First-principles data

When the Mo-Al compound MoAl5 [P6_322, no. 182] is calculated with r²SCAN, the density of states within about 0.4 eV of the Fermi level is 0.187 states/eV per atom.
We ran rVV10 on a substitutional As impurity at the Ti site in 1T-TiS2 [P-3m1, no. 164] (1 of 9 replaced) and found that its density of states within about 0.4 eV of the Fermi level is 0.275 states/eV per atom.
When As2 Bi1 La4 Te1 [P-1, no. 2] is calculated with r²SCAN, the density of states within about 0.4 eV of the Fermi level is 0.315 states/eV per atom.
When a substitutional W impurity at the Sc site (next to 3 C) in C3 O1 Sc8 [R-3m, no. 166] (1 of 16 replaced) is calculated with TM, the density of states within about 0.4 eV of the Fermi level is 0.637 states/eV per atom.
We ran r²SCAN on Si substituting for Ge in Ni2ZrGe2 [I4/mmm] (1 in 10) and found that its density of states within about 0.4 eV of the Fermi level is 0.618 states/eV per atom.
When NdPt5 [P6/mmm] is calculated with PBEsol, the density of states within about 0.4 eV of the Fermi level is 1.608 states/eV per atom, the spin polarisation near the Fermi level is 61.16 % and the largest spin moment on one atom is 3.167 μB.
We ran r2SCAN+SOC on a substitutional Al impurity at the Ga site (next to 2 Co and 3 Ga) in La-Co-Ga compound LaCoGa6 [P4/mmm, no. 123] (1 of 24 replaced) and found that its density of states within about 0.4 eV of the Fermi level is 0.392 states/eV per atom.
When neutral antisite Zr on the Mg sublattice in Mg-Zr-Pd-Zn compound MgZrPdZn [F-43m, no. 216] (calculated in a cell of 32 atoms) is calculated with vdW-DF (remark: doubtful: the average over energy may be far from the value at the Fermi level itself, and can even change the other way), the density of states within about 0.4 eV of the Fermi level is 0.516 states/eV per atom.
We ran WC on a substitutional vanadium impurity at the Co site (6-fold site) in hafnium cobalt germanide (Hf4Co7Ge6) [Im-3m, no. 229] (doped with 14.3% vanadium) (remark: doubtful: the average over energy may be far from the value at the Fermi level itself, and can even change the other way) and found that its density of states within about 0.4 eV of the Fermi level is 0.754 states/eV per atom.
When barium strontium rhenium oxide (BaSr2ReO6) [I4/m, no. 87] is calculated with r²SCAN, the density of states within about 0.4 eV of the Fermi level is 0.268 states/eV per atom, the spin polarisation near the Fermi level is 91.76 % and the largest spin moment on one atom is 0.543 μB.
We ran TPSS on a neutral Ir monovacancy (9-fold site) in Sc-Ti-Ir compound ScTiIr [P31m, no. 157] (calculated in a cell of 27 atoms) and found that its density of states within about 0.4 eV of the Fermi level is 1.123 states/eV per atom.
We ran r2SCAN+rVV10 on a neutral Ni monovacancy in titanium niobium nickel silicide (TiNbNi2Si4) [P4mm, no. 99] (calculated in a cell of 32 atoms) and found that its density of states within about 0.4 eV of the Fermi level is 0.507 states/eV per atom, its spin polarisation near the Fermi level is -3.18 %, its net spin moment of the cell is 2.722 μB and its largest spin moment on one atom is 0.442 μB.
We ran HSE06 on the Rh-Co compound RhCo4 [P-6m2, no. 187] and found that its density of states within about 0.4 eV of the Fermi level is 0.363 states/eV per atom, its spin polarisation near the Fermi level is -31.58 % and its largest spin moment on one atom is 2.271 μB.
When a substitutional Pd impurity at the Cu site in copper oxide (CuO) [P4_2/mmc, no. 131] (doped with 25% palladium) is calculated with LAK, the density of states within about 0.4 eV of the Fermi level is 0.547 states/eV per atom.
When Be substituting for Ge in Cu2GeS3 [Imm2] (1 in 5) is calculated with r2SCAN+D3(BJ), the density of states within about 0.4 eV of the Fermi level is 0.290 states/eV per atom.
We ran r²SCAN on neutral antisite In on the Sn sublattice in In-Sn-Bi compound In9Sn2Bi [P4/mmm, no. 123] (calculated in a cell of 24 atoms) (remark: doubtful: the cells may differ in a second way, such as a distortion that only some of them made, so their differences needn't come from the stated change) and found that its density of states within about 0.4 eV of the Fermi level is 0.465 states/eV per atom.
We ran PBEsol on Fe4CoPt3 [C2/m] and found that its density of states within about 0.4 eV of the Fermi level is 0.949 states/eV per atom, its spin polarisation near the Fermi level is -30.89 % and its largest spin moment on one atom is 2.793 μB.
When a substitutional Cd impurity at the Sn site (10-fold site) in Ti-Sn compound Ti7Sn4 [C2/m, no. 12] (1 of 12 replaced) is calculated with r2SCAN+D3(BJ), the density of states within about 0.4 eV of the Fermi level is 0.951 states/eV per atom.
We ran HSEsol on lanthanum zinc germanide (La2Zn3Ge) [Pmm2, no. 25] and found that its density of states within about 0.4 eV of the Fermi level is 0.634 states/eV per atom.
We ran r²SCAN on a substitutional Ag impurity at the Au site in Ca-Au-Zn-Ga compound CaAu2Zn2Ga2 [R-3m, no. 166] (doped with 25% silver) and found that its density of states within about 0.4 eV of the Fermi level is 0.354 states/eV per atom.
We ran r²SCAN on C2 N4 Nb3 Zr3 [P4mm, no. 99] and found that its density of states within about 0.4 eV of the Fermi level is 0.346 states/eV per atom.
When titanium oxide (Ti4O5) [I4/m, no. 87] is calculated with WC, the density of states within about 0.4 eV of the Fermi level is 0.487 states/eV per atom.
When a neutral Al monovacancy (next to 9 Al, 2 La and 1 Pd) in La-Pd-Al compound LaPdAl11 [P-1, no. 2] (calculated in a cell of 26 atoms) is calculated with r²SCAN, the density of states within about 0.4 eV of the Fermi level is 0.410 states/eV per atom.
We ran r²SCAN on a substitutional Mg impurity at the Hf site (15-fold site) in hafnium germanide (Hf5Ge3) [P6_3/mcm, no. 193] (1 of 20 replaced) and found that its density of states within about 0.4 eV of the Fermi level is 0.450 states/eV per atom.